DFT results

When wurtzite GaN alloyed with Mg and Ge at 25% and 25% of the cation sites, respectively (stress-free, Ga<sub>24</sub>Mg<sub>12</sub>Ge<sub>12</sub>N<sub>48</sub> SQS supercell, one configuration, monodomain) is calculated with r2SCAN+rVV10 (remark: not checked against measurements), the elastic tensor component C<sub>11</sub> is 314 GPa, the elastic tensor component C<sub>12</sub> is 121 GPa, the elastic tensor component C<sub>13</sub> is 94 GPa, the elastic tensor component C<sub>33</sub> is 331 GPa and the elastic tensor component C<sub>44</sub> is 88 GPa.

We ran r2SCAN+rVV10 on O-doped wurtzite AlN with O on 6.25% of anion sites and charge-compensating vacancies on 2.08% of cation sites ((0001) film at -1% biaxial strain, Al47N45O3 cell, single domain) (remark: not checked against measurements) and found that its elastic tensor component C<sub>11</sub> is 409 GPa, its elastic tensor component C<sub>12</sub> is 150 GPa, its elastic tensor component C<sub>13</sub> is 106 GPa, its elastic tensor component C<sub>33</sub> is 394 GPa and its elastic tensor component C<sub>44</sub> is 114 GPa.

We ran LDA on layer-ordered wurtzite AlN with Sc on 41.7% of cation sites, all in every second (0001) cation layer (no applied stress or strain, Al<sub>28</sub>Sc<sub>20</sub>N<sub>48</sub> cell, mono-domain) and found that its elastic tensor component C<sub>11</sub> is 294 GPa, its elastic tensor component C<sub>12</sub> is 140 GPa, its elastic tensor component C<sub>13</sub> is 141 GPa, its elastic tensor component C<sub>33</sub> is 193 GPa and its elastic tensor component C<sub>44</sub> is 82 GPa.

When wurtzite AlN with La on 16.7% of the cation sites ((0001) film at +3% biaxial strain, one quasi-random Al40La8N48 cell, single domain) is calculated with r2SCAN+rVV10 (remark: not checked against measurements), the elastic tensor component C<sub>11</sub> is 250 GPa, the elastic tensor component C<sub>12</sub> is 99 GPa, the elastic tensor component C<sub>13</sub> is 98 GPa, the elastic tensor component C<sub>33</sub> is 263 GPa and the elastic tensor component C<sub>44</sub> is 88 GPa.

When wurtzite AlN alloyed with Li and Ti at 2.08% and 4.17% of the cation sites, respectively (stress-free, Al<sub>45</sub>Ti<sub>2</sub>LiN<sub>48</sub> SQS supercell, one configuration, monodomain) is calculated with LDA (remark: not checked against measurements), the elastic tensor component C<sub>11</sub> is 376 GPa, the elastic tensor component C<sub>12</sub> is 143 GPa, the elastic tensor component C<sub>13</sub> is 117 GPa, the elastic tensor component C<sub>33</sub> is 333 GPa and the elastic tensor component C<sub>44</sub> is 111 GPa.

We ran LDA on polar orthorhombic (Pca21) HfO2 with Y on 6.25% of the cation sites, Gd on 6.25% of the cation sites and compensating vacancies on 3.12% of the O sites (stress-free, one quasi-random Hf28Y2Gd2O62 cell, single domain, axis 1 the long one and 3 along the polarization as counted from fluorite) (remark: not checked against measurements) and found that its elastic tensor component C<sub>11</sub> is 349 GPa, its elastic tensor component C<sub>22</sub> is 390 GPa, its elastic tensor component C<sub>33</sub> is 391 GPa, its elastic tensor component C<sub>23</sub> is 140 GPa, its elastic tensor component C<sub>13</sub> is 128 GPa and its elastic tensor component C<sub>12</sub> is 160 GPa.

When polar orthorhombic (Pca21) ZrO<sub>2</sub> with Si on 6.25% of the cation sites ((111) film, -1% biaxial strain, Zr<sub>30</sub>Si<sub>2</sub>O<sub>64</sub> SQS cell, single domain, axis 1 = long axis, axis 3 ∥ P (fluorite reference)) is calculated with r²SCAN (remark: not checked against measurements; the polar phase is strongly distorted), the elastic tensor component C<sub>11</sub> is 300 GPa, the elastic tensor component C<sub>22</sub> is 372 GPa, the elastic tensor component C<sub>33</sub> is 380 GPa, the elastic tensor component C<sub>23</sub> is 132 GPa, the elastic tensor component C<sub>13</sub> is 97 GPa and the elastic tensor component C<sub>12</sub> is 118 GPa.

When wurtzite ZnO with Si on 2.08% of the cation sites and compensating vacancies on 2.08% of the cation sites (stress-free, one quasi-random Zn46SiO48 cell, single domain) is calculated with r2SCAN+rVV10 (remark: not checked against measurements), the elastic tensor component C<sub>11</sub> is 196 GPa, the elastic tensor component C<sub>12</sub> is 122 GPa, the elastic tensor component C<sub>13</sub> is 108 GPa, the elastic tensor component C<sub>33</sub> is 209 GPa and the elastic tensor component C<sub>44</sub> is 35 GPa.

When wurtzite GaN with Ca on 12.5% of the cation sites and compensating vacancies on 4.17% of the N sites (stress-free, one quasi-random Ga42Ca6N46 cell, single domain) is calculated with r²SCAN (remark: not checked against measurements; the gap is narrow, which makes responses unsure), the elastic tensor component C<sub>11</sub> is 246 GPa, the elastic tensor component C<sub>12</sub> is 97 GPa, the elastic tensor component C<sub>13</sub> is 90 GPa, the elastic tensor component C<sub>33</sub> is 269 GPa and the elastic tensor component C<sub>44</sub> is 68 GPa.

We ran r2SCAN+rVV10 on polar orthorhombic (Pca21) HfO<sub>2</sub> with Sn on 6.25% of the cation sites ((001) film, -2% biaxial strain, Hf<sub>30</sub>Sn<sub>2</sub>O<sub>64</sub> SQS cell, single domain, axis 1 = long axis, axis 3 ∥ P (fluorite reference)) (remark: not checked against measurements) and found that its elastic tensor component C<sub>11</sub> is 473 GPa, its elastic tensor component C<sub>22</sub> is 426 GPa, its elastic tensor component C<sub>33</sub> is 437 GPa, its elastic tensor component C<sub>23</sub> is 155 GPa, its elastic tensor component C<sub>13</sub> is 142 GPa and its elastic tensor component C<sub>12</sub> is 205 GPa.

We ran r2SCAN+rVV10 on wurtzite AlN with Mg on 4.17% of the cation sites and O on 4.17% of the anion sites (stress-free, one quasi-random Al46Mg2N46O2 cell, single domain) (remark: not checked against measurements) and found that its elastic tensor component C<sub>11</sub> is 394 GPa, its elastic tensor component C<sub>12</sub> is 139 GPa, its elastic tensor component C<sub>13</sub> is 108 GPa, its elastic tensor component C<sub>33</sub> is 364 GPa and its elastic tensor component C<sub>44</sub> is 118 GPa.

When Sm-doped polar orthorhombic HfO<sub>2</sub> (Pca2₁) with Sm on 18.8% of cation sites and charge-compensating vacancies on 4.69% of O sites (0 GPa, Hf<sub>26</sub>Sm<sub>6</sub>O<sub>61</sub> quasirandom supercell, single configuration, single domain, 1-axis on the long axis, 3-axis on the polarization vector as defined from cubic fluorite) is calculated with r²SCAN (remark: not checked against measurements; the polar phase is strongly distorted), the elastic tensor component C<sub>11</sub> is 332 GPa, the elastic tensor component C<sub>22</sub> is 377 GPa, the elastic tensor component C<sub>33</sub> is 373 GPa, the elastic tensor component C<sub>23</sub> is 131 GPa, the elastic tensor component C<sub>13</sub> is 111 GPa and the elastic tensor component C<sub>12</sub> is 124 GPa.

When wurtzite AlN alloyed with Be and Sn at 25% and 25% of the cation sites, respectively (stress-free, Al<sub>24</sub>Be<sub>12</sub>Sn<sub>12</sub>N<sub>48</sub> SQS supercell, one configuration, monodomain) is calculated with r²SCAN (remark: not checked against measurements), the elastic tensor component C<sub>11</sub> is 320 GPa, the elastic tensor component C<sub>12</sub> is 109 GPa, the elastic tensor component C<sub>13</sub> is 102 GPa, the elastic tensor component C<sub>33</sub> is 317 GPa and the elastic tensor component C<sub>44</sub> is 98 GPa.

We ran PBEsol on wurtzite AlN alloyed with Sc at 45.8% of the cation sites (stress-free, Al<sub>26</sub>Sc<sub>22</sub>N<sub>48</sub> SQS supercell, one configuration, monodomain) and found that its elastic tensor component C<sub>11</sub> is 281 GPa, its elastic tensor component C<sub>12</sub> is 162 GPa, its elastic tensor component C<sub>13</sub> is 140 GPa, its elastic tensor component C<sub>33</sub> is 107 GPa and its elastic tensor component C<sub>44</sub> is 110 GPa.

When wurtzite AlN alloyed with B at 16.7% of the cation sites ((0001)-oriented film at -2% biaxial strain, single Al<sub>40</sub>B<sub>8</sub>N<sub>48</sub> special quasirandom structure, monodomain) is calculated with LDA (remark: not checked against measurements; linear only in small strains), the elastic tensor component C<sub>11</sub> is 476 GPa, the elastic tensor component C<sub>12</sub> is 186 GPa, the elastic tensor component C<sub>13</sub> is 127 GPa, the elastic tensor component C<sub>33</sub> is 440 GPa and the elastic tensor component C<sub>44</sub> is 120 GPa.

We ran r²SCAN on wurtzite Al<sub>0.75</sub>Sc<sub>0.25</sub>N alloyed with Y at 16.7% of the cation sites ((0001)-oriented film at -1% biaxial strain, single Al<sub>28</sub>Sc<sub>12</sub>Y<sub>8</sub>N<sub>48</sub> special quasirandom structure, monodomain) (remark: not checked against measurements) and found that its elastic tensor component C<sub>11</sub> is 268 GPa, its elastic tensor component C<sub>12</sub> is 146 GPa, its elastic tensor component C<sub>13</sub> is 128 GPa, its elastic tensor component C<sub>33</sub> is 211 GPa and its elastic tensor component C<sub>44</sub> is 82 GPa.

We ran LDA on wurtzite Al<sub>0.67</sub>Sc<sub>0.33</sub>N carrying Zn on the cation sublattice at 2.08% site occupancy and O on the anion sublattice at 2.08% site occupancy (stress-free, Al<sub>31</sub>Sc<sub>16</sub>ZnN<sub>47</sub>O SQS supercell, one configuration, monodomain) (remark: not checked against measurements) and found that its elastic tensor component C<sub>11</sub> is 307 GPa, its elastic tensor component C<sub>12</sub> is 161 GPa, its elastic tensor component C<sub>13</sub> is 141 GPa, its elastic tensor component C<sub>33</sub> is 174 GPa and its elastic tensor component C<sub>44</sub> is 100 GPa.

When wurtzite AlN alloyed with B and Lu at 16.7% and 16.7% of the cation sites, respectively (stress-free, Al<sub>32</sub>B<sub>8</sub>Lu<sub>8</sub>N<sub>48</sub> SQS supercell, one configuration, monodomain) is calculated with PBEsol (remark: not checked against measurements), the elastic tensor component C<sub>11</sub> is 287 GPa, the elastic tensor component C<sub>12</sub> is 130 GPa, the elastic tensor component C<sub>13</sub> is 108 GPa, the elastic tensor component C<sub>33</sub> is 237 GPa and the elastic tensor component C<sub>44</sub> is 95 GPa.

When Sc-doped polar orthorhombic Hf<sub>0.5</sub>Zr<sub>0.5</sub>O<sub>2</sub> (Pca2₁) with Sc on 6.25% of cation sites and charge-compensating vacancies on 1.56% of O sites (0 GPa, Hf<sub>15</sub>Zr<sub>15</sub>Sc<sub>2</sub>O<sub>63</sub> quasirandom supercell, single configuration, single domain, 1-axis on the long axis, 3-axis on the polarization vector as defined from cubic fluorite) is calculated with r²SCAN (remark: not checked against measurements), the elastic tensor component C<sub>11</sub> is 360 GPa, the elastic tensor component C<sub>22</sub> is 392 GPa, the elastic tensor component C<sub>33</sub> is 393 GPa, the elastic tensor component C<sub>23</sub> is 129 GPa, the elastic tensor component C<sub>13</sub> is 108 GPa and the elastic tensor component C<sub>12</sub> is 140 GPa.

We ran PBEsol on Y-doped polar orthorhombic (Pca2_1) HfO<sub>2</sub> with Y on 6.25% of cation sites, compensating vacancies on 1.56% and uncompensated vacancies on 3.12% of the O sites (0 GPa, Hf<sub>30</sub>Y<sub>2</sub>O<sub>61</sub> quasirandom supercell, single configuration, single domain, 1-axis on the long axis, 3-axis on the polarization vector as defined from cubic fluorite) (remark: not checked against measurements; an electronic state is unsure) and found that its elastic tensor component C<sub>11</sub> is 361 GPa, its elastic tensor component C<sub>22</sub> is 363 GPa, its elastic tensor component C<sub>33</sub> is 348 GPa, its elastic tensor component C<sub>23</sub> is 123 GPa, its elastic tensor component C<sub>13</sub> is 116 GPa and its elastic tensor component C<sub>12</sub> is 149 GPa.

We ran PBEsol on wurtzite Zn0.67Mg0.33O with Be on 8.33% of the cation sites (stress-free, one quasi-random Zn28Mg16Be4O48 cell, single domain) (remark: not checked against measurements) and found that its elastic tensor component C<sub>11</sub> is 204 GPa, its elastic tensor component C<sub>12</sub> is 115 GPa, its elastic tensor component C<sub>13</sub> is 103 GPa, its elastic tensor component C<sub>33</sub> is 195 GPa and its elastic tensor component C<sub>44</sub> is 44 GPa.

We ran PBEsol on wurtzite Al<sub>0.67</sub>Sc<sub>0.33</sub>N alloyed with Mg and Hf at 4.17% and 4.17% of the cation sites, respectively (stress-free, Al<sub>28</sub>Sc<sub>16</sub>Hf<sub>2</sub>Mg<sub>2</sub>N<sub>48</sub> SQS supercell, one configuration, monodomain) (remark: not checked against measurements) and found that its elastic tensor component C<sub>11</sub> is 282 GPa, its elastic tensor component C<sub>12</sub> is 148 GPa, its elastic tensor component C<sub>13</sub> is 134 GPa, its elastic tensor component C<sub>33</sub> is 160 GPa and its elastic tensor component C<sub>44</sub> is 96 GPa.

When polar orthorhombic (space group No. 29, Pca2_1) Hf<sub>0.5</sub>Zr<sub>0.5</sub>O<sub>2</sub> containing W on 12.5% of cation sites and compensating cation-site vacancies on 6.25% of cation sites (0 GPa, Zr<sub>14</sub>Hf<sub>12</sub>W<sub>4</sub>O<sub>64</sub> quasirandom supercell, single configuration, single domain, 1-axis on the long axis, 3-axis on the polarization vector as defined from cubic fluorite) is calculated with PBEsol (remark: not checked against measurements; the polar phase is strongly distorted), the elastic tensor component C<sub>11</sub> is 216 GPa, the elastic tensor component C<sub>22</sub> is 291 GPa, the elastic tensor component C<sub>33</sub> is 284 GPa, the elastic tensor component C<sub>23</sub> is 114 GPa, the elastic tensor component C<sub>13</sub> is 67 GPa and the elastic tensor component C<sub>12</sub> is 110 GPa.

When polar orthorhombic (Pca21) ZrO2 with Gd on 6.25% of the cation sites, Si on 3.12% of the cation sites and compensating vacancies on 1.56% of the O sites (stress-free, one quasi-random Zr29Gd2SiO63 cell, single domain, axis 1 the long one and 3 along the polarization as counted from fluorite) is calculated with HSE06 (remark: not checked against measurements), the elastic tensor component C<sub>11</sub> is 304 GPa, the elastic tensor component C<sub>22</sub> is 369 GPa, the elastic tensor component C<sub>33</sub> is 376 GPa, the elastic tensor component C<sub>23</sub> is 123 GPa, the elastic tensor component C<sub>13</sub> is 100 GPa and the elastic tensor component C<sub>12</sub> is 118 GPa.